Relaxed structures from a DFT study of the gas-phase protolysis TiCpCl2F + HF → TiCpClF2 + HCl

They can include metastable forms and fragments. Learned potentials proposed many of the starting structures.

A free molecule (5 C, 2 Cl, 1 F, 5 H and 1 Ti atoms, singlet), relaxed in ωB97X-D3(BJ):
14
pbc="F F F"
Ti 0.304 -1.014 -0.616
C -0.617 1.145 -0.578
H -0.984 1.577 -1.507
C 0.698 1.237 -0.081
H 1.531 1.753 -0.556
C 0.771 0.464 1.113
H 1.67 0.291 1.705
C -0.51 -0.081 1.361
H -0.767 -0.768 2.167
C -1.363 0.312 0.304
H -2.398 0.002 0.163
Cl -0.809 -1.285 -2.511
Cl 2.436 -1.102 -1.207
F 0.039 -2.532 0.244

A free molecule (5 C, 1 Cl, 2 F, 5 H and 1 Ti atoms, singlet), relaxed in ωB97X-D3(BJ):
14
pbc="F F F"
Ti 0.729 -0.441 -0.904
C -1.393 -0.215 0.073
H -2.252 -0.656 -0.433
C -0.878 1.095 -0.152
H -1.277 1.821 -0.86
C 0.272 1.254 0.648
H 0.933 2.121 0.656
C 0.49 0.039 1.349
H 1.334 -0.181 2.003
C -0.558 -0.858 1.011
H -0.645 -1.891 1.346
Cl -0.244 -0.417 -2.902
F 1.251 -2.118 -0.69
F 2.238 0.448 -1.145
